Calculated properties

crystal & system & theory & remark & bond dissociation energy at 0 K [eV] \\
\hline
the gas-phase dissociation MnCl(CO)4 → MnCl(CO)3 + CO & - & B2GP-PLYP-D3(BJ)//ωB97X-D3(BJ) & not checked against measurements & 1.17 \\
removal of one fluorine atom from an isolated FeF$_2$(CO)$_2$ molecule to leave FeF(CO)$_2$ & - & ωB97M-V//ωB97X-D3(BJ) & not checked against measurements; a ground state's spin is unsure & 4.70 \\
gas-phase dissociation SbH2(NEtMe) → SbH(NEtMe) + H & - & CCSD(T)//ωB97X-D3(BJ) & not checked against measurements & 2.65 \\
gas-phase dissociation ZrCp2Me2 → ZrCpMe2 + Cp & - & ωB97M-V//ωB97X-D3(BJ) & not checked against measurements & 4.35 \\
gas-phase dissociation Ru(CO)3(NMe3) → Ru(CO)2(NMe3) + CO & - & r2SCAN-D4//ωB97X-D3(BJ) & not checked against measurements & 1.92 \\
removal of one nitrogen atom from an isolated NCO molecule to leave CO & parent molecule: the neutral radical of the isocyanato ligand & r2SCAN-D4//ωB97X-D3(BJ) & not checked against measurements & 2.88 \\
removal of one iodine atom from an isolated AlOI molecule to leave AlO & - & CCSD(T)//ωB97X-D3(BJ) & not checked against measurements & 2.96 \\
gas-phase dissociation InH(NMe2) → In(NMe2) + H & - & PBE0-D3(BJ)//ωB97X-D3(BJ) & not checked against measurements & 1.05 \\
the gas-phase dissociation Se(CF3)Cl → Se(CF3) + Cl & - & CCSD(T)//ωB97X-D3(BJ) & not checked against measurements & 2.55 \\
gas-phase dissociation AlMe(NH3) → AlMe + NH3 & - & CCSD(T)//ωB97X-D3(BJ) & not checked against measurements & 0.41 \\
gas-phase C$_2$HF$_5$ fragmentation yielding CF$_3$ and CHF$_2$ & parent molecule: pentafluoroethane & ωB97M-V//ωB97X-D3(BJ) & not checked against measurements & 4.13 \\
gas-phase dissociation SiH3(iBu) → SiH2(iBu) + H & - & PBE0-D3(BJ)//ωB97X-D3(BJ) & not checked against measurements & 3.71 \\
gas-phase dissociation NiCl2(py) → NiCl2 + pyridine & py: pyridine & r2SCAN-D4//ωB97X-D3(BJ) & not checked against measurements & 1.37 \\
the gas-phase dissociation CH2Ph → Ph + CH2 & parent molecule: benzyl radical & ωB97M-V//ωB97X-D3(BJ) & not checked against measurements & 5.30 \\
removal of one oxygen atom from an isolated RhOCl molecule to leave RhCl & - & ωB97M-V//ωB97X-D3(BJ) & not checked against measurements; unsure, as CCSD(T) disagrees & 3.53 \\
the gas-phase dissociation TaF3Cl2 → TaF2Cl2 + F & - & r2SCAN-D4//ωB97X-D3(BJ) & not checked against measurements & 5.85 \\